Simulation summary

Compound & Symmetry & Case & Functional & Result \\
\hline
Sn$_{2}$Cd$_{2}$PSb$_{3}$ & #5 & (001)-plane biaxial strain: -1.2% & r2SCAN & E$_{strain}$ 2.403 meV per atom; mean biaxial stress (tension positive) -0.935 GPa \\
CoIn6 & P4/mmm & -1% uniaxial strain along [100] & PET-OMat-S (machine-learned potential) & E$_{strain}$ 0.243 meV per atom; σ$_{uniaxial}$ (tensile > 0) -0.350 GPa \\